Simulation summary

## monoclinic In2AlAs3 (indium aluminum arsenide) in Cm, No. 8, substitutional Hg impurity at the Al site, 1 in every 5 substituted
TPSS results
calculated widest gap near the Fermi level: 0.307 eV
calculated gap between filled and empty levels: 0.000 eV

## monoclinic Sr2RuPbO6 (strontium ruthenium lead oxide) in C2/m, No. 12
DFT (PBE) results
energy of formation: -1.7 eV/atom

## orthorhombic ordered W0.75Mo0.25S2 in Pmm2, No. 25, neutral vacant W site (site 2 of 3), cell size N_atoms = 24
r2SCAN+D3(BJ) results
calculated gap between filled and empty levels: 0.000 eV

## tetragonal MoV4Si3 (molybdenum vanadium silicide) in I4/mcm, No. 140
PET-MAD-S 1.6 (machine-learned potential) results
volume: 13 Å³/atom